Computed values

bare ruthenium(0001) (lateral cell area: 1.57 nm²) was studied in r²SCAN+rVV10, where its Φ equals 5.14 eV.

the gas-phase dissociation CF3CHF → CF3CH + F (parent molecule: 1,2,2,2-tetrafluoroethyl radical) was studied in r²SCAN-D4//ωB97X-D3(BJ) (remark: not checked against measurements), where its energy required to break the bond at T = 0 K equals 5.11 eV.

cerium-doped wurtzite Zn0.67Mg0.33O (2.08% of the cation sites) with 2.08% compensating cation vacancies (stress-free, Zn30Mg16CeO48 SQS supercell, one configuration) was studied in r2SCAN (remark: the same calculation in r2SCAN+rVV10 missed its lab check), where its εxx^∞ (x ⊥ c) equals 3.71 and its ε∞ (E ∥ c) equals 3.78.

Within HSE06-D3(BJ)//r²SCAN+rVV10, the reaction In* + SiBr4(g) → [1 Si in In's place, with 1 Br adsorbed]* + InBr3(g) at a top In atom (originally bonded to 5 O) on pristine bixbyite In2O3(111) surface (lateral cell area of 1.78 nm²) (remark: not checked against measurements) is found to have an energy change of the conversion reaction of -3.05 eV.

Within PBEsol + Landauer transport, Cu substituting for Al at the Σ5 (310)[001] symmetric tilt grain boundary in CsCl-type NiAl (3.86 solute atoms per nm²) (remark: the same calculation in r2SCAN missed its lab check on pure metals' clean boundaries; may not be converged) is found to have a segregation-induced change in GB specific resistance of -0.007 fΩ m², a RA product of 0.549 fΩ m², an average electron reflection coefficient of 35.6 % and a ballistic Landauer conductance per unit area of 0.6481 ×10¹⁵ S/m².

Lu2CoGa8 (#123) (r2SCAN-relaxed structure) was studied in LAK + Boltzmann transport with a constant mean free path (remark: the same calculation in r2SCAN missed its lab check; so anisotropic that a polycrystal's value can lie far from the mean), where its Hall carrier concentration nH at 295 K (from the magnitude of the mean RH) equals 2.40 ×10²² cm⁻³ and its Hall mobility per nm of mean free path at 295 K equals 1.77 cm²/Vs.

Within ωB97M-V/SMD//B3LYP-D4, the wet-etch step in which HCl(aq) cleaves the Ga-O bond of Ga(OH)2(H2O)-OZn(OH)(H2O)2 (a cluster standing in for IGZO, ITO or another oxide of In, Ga, Zn or Sn) (via initial addition of the incoming ligand to the metal, 1 M etchant as a preformed complex, 3 added explicit waters) (remark: this method missed its lab check; the metal has fewer neighbors than in many solids, so may react far more easily than its film; the metal may hold too few waters; ωB97M-V's barriers on metals are below measured ones; forms with a further bridge, which can be much lower, were left out) is found to have an activation free energy at 25 °C (largest rise from the reactants or any earlier minimum) of 37.7 kJ/mol and a log10 of the pseudo-first-order Eyring rate constant per bond in s⁻¹ at 25 °C and 1 mol/L preassociated etchant of 6.2.

Within r²SCAN+rVV10, the reaction Si-N + H2O → Si-OH + H-N of one molecule with one Si-N bond in glassy Si4O5N2 (for one typical Si–N bond of length 1.73 Å, Si bound to 2 O and 2 N, departing N bound to 3 Si, Si–N–Si angles of 131° and 131° to this bond) (remark: a learned potential made the glass; rough, as the saddle's unstable mode wasn't resolved; the attacked bond doesn't fully break; a higher saddle may lie on the way) is found to have a transition-state ΔZPE with respect to the free molecule and the bare glass of 0.06 eV.

The etch step (*Si)3SiF + H2O(g) → (*Si)2SiF(OH) + *SiH (H2O breaking the Si-Si back bond) on Si(111) with a single fluorine atom chemisorbed on each first-layer silicon atom (periodic slab with a lateral area of 1.15 nm²) was studied in transition-state theory on HSE06-D3(BJ)//r²SCAN+rVV10 with a CCSD(T) cluster correction (remark: r2SCAN+rVV10 missed its lab check on barriers), where its log base 10 of the number of barrier crossings per second per open site from the gas at 25 °C and 1 Torr equals -21.8, its log base 10 of the number of barrier crossings per second per open site from the gas at 250 °C and 1 Torr equals -11.5, its log base 10 of the number of barrier crossings per second per open site from the gas at 600 °C and 1 Torr equals -5.9 and its log10 of the rate constant in s⁻¹ for passage from the adsorbed state through the TS at 25 °C equals -14.7.

Within RPBE//r²SCAN+rVV10, the reaction Zr* + 4 F* + 3 SiH4(g) → Zr vacancy + ZrH3F(g) + 3 SiH3F(g) at a top Zr atom (originally bonded to already come out onto the surface, 6.4 Å from its site, and has 6 F) on fluorinated monoclinic ZrO2(-111), with 18.0 F per nm² (in a rebuilt form of the surface, 1.33 nm² cell) (remark: r2SCAN+rVV10 missed its lab check on which materials etch; the surface has many rebuilt forms, and lower ones may exist; the surface is metastable, as it has a lower form) is found to have a ΔE_overall per atom removed of 4.66 eV.

the gas-phase reaction CoCl2(tmeda) + HF → CoFCl(tmeda) + HCl (tmeda: tetramethylethylenediamine) was studied in transition-state theory on PBE0-D3(BJ) (remark: not checked against measurements; the saddle lies below the separated products; the barrier from the reactants' complex may be much higher), where its log10(k_obs/s⁻¹) under pseudo-first-order conditions, 100 Pa co-reactant, 200 °C equals 1.3, its log10(k_obs/s⁻¹) under pseudo-first-order conditions, 100 Pa co-reactant, 300 °C equals 1.4 and its log10(k_obs/s⁻¹) under pseudo-first-order conditions, 100 Pa co-reactant, 400 °C equals 1.6.

scission of surface-bound SiCl2(CH3)2 into surface-bound SiCl2CH3 and CH3 on Ir(111) was studied in optB88-vdW//rev-vdW-DF2 (remark: the same calculation in rev-vdW-DF2 missed its lab check; a lower path, on which other bonds change too, may exist; further bonds break past the saddle), where its Ea from the adsorbed reactant equals 1.23 eV and its apparent activation barrier, referenced to the gas-phase reactant equals 0.57 eV.